Calculated properties

Formula, Symmetry, Method, Remark, Highest optical phonon frequency at Γ [cm⁻¹]
TiMo5, Cmmm, r2SCAN, without LO-TO splitting, 287